r2SCAN+rVV10 gives CoCrTe2 (P2_1/c, No. 14) a N(E_F) of 0.14 per eV per atom. r2SCAN meta-GGA predicts that Hf2RuAu6 (C2/m) has an E_f of -0.4 eV atom⁻¹. r2SCAN+rVV10 predicts that K3TlCe2Se6 (C2/m, No. 12) has a nearest-neighbour bond length d(Ce–Se) of 2.87 Å, a nearest-neighbour bond length d(K–Se) of 3.15 Å and a nearest-neighbour bond length d(Tl–Se) of 3.18 Å. r2SCAN meta-GGA predicts that Ca2Ni4Ge3P (P-4m2) has a principal component of the electric field gradient at the calcium site of -0.64 ×10²¹ V/m², an electric field gradient asymmetry η at the calcium nucleus of 0.77, an absolute value of the nuclear quadrupole coupling constant of calcium of 0.631 MHz, a Ca NQR frequency ν_NQR (highest line) of 0.127 MHz, a principal component of the electric field gradient at the phosphorus site of -4.97 ×10²¹ V/m² and an electric field gradient asymmetry η at the phosphorus nucleus of 0.00.